Simulation summary

1. Pd2CuAl (I4/mmm), Fe substitutional on Pd, 25% Fe: LDA electronic density of states near the Fermi level (within about 0.4 eV) 0.582 states/eV per atom, electron spin polarization in an energy window around EF -53.59 %, total spin magnetic moment of the cell 1.957 Bohr magnetons, maximum atom-resolved spin moment 2.000 Bohr magnetons